{"compound": "Al3InN4", "space_group": "P3m1", "method": "PBE+D3(BJ)", "ΔEf [eV/atom]": -1.1}